Simulation summary

Hf3TaC4 (Pm-3m) was studied in r2SCAN, where its formation energy equals -1.01 eV per atom.
Within r2SCAN, La7Nb16N32 (Pm) is found to have a formation energy of -1.33 eV per atom.
Within r2SCAN, NdTa26C27 (Fm-3m) is found to have a formation energy of -0.64 eV per atom.
SrCaN (C2/m) was studied in vdW-DF-cx, where its formation energy equals -0.78 eV per atom.
MgSnSe2 (Pnma) was studied in r²SCAN+rVV10, where its formation energy equals -0.92 eV per atom.
Within r2SCAN, Er2SiO5 (C2/c) is found to have a formation energy of -3.66 eV per atom.
Within HSEsol, Li6AgPb8Cl24 (C2) is found to have a formation energy of -1.34 eV per atom.
ZrOs2Si2 (Pbca) was studied in r2SCAN, where its formation energy equals -0.68 eV per atom.
WAlB (I4_1/amd) was studied in r2SCAN, where its formation energy equals -0.32 eV per atom.
Within r²SCAN+rVV10, Cs4Na3CaSbTe3 (P2_1/m) is found to have a formation energy of -1.19 eV per atom.
LaNiAl (Pnma) was studied in r2SCAN, where its formation energy equals -0.50 eV per atom.
LiBrF4 (I-4) was studied in r2SCAN, where its formation energy equals -1.67 eV per atom.